| Formula | Case | Theory | Remark | Binding energy (positive if bound) relative to interstitial F 3.4 Å into the monoclinic HfO2 (Fermi level at the VBM of monoclinic HfO2) [eV] | Binding energy (positive if bound) relative to interstitial F 3.4 Å into the monoclinic HfO2 (Fermi level at mid-gap of monoclinic HfO2) [eV] | Binding energy (positive if bound) relative to interstitial F 3.4 Å into the monoclinic HfO2 (Fermi level at the CBM of monoclinic HfO2) [eV] |
|---|---|---|---|---|---|---|
| an O vacancy with added F near the interface of monoclinic HfO2(001) on amorphous SiO2 | 2.5 Å into the monoclinic HfO2 from interface 1 | HSE | one site in one model; not checked against measurements | 3.68 | 3.68 | -1.41 |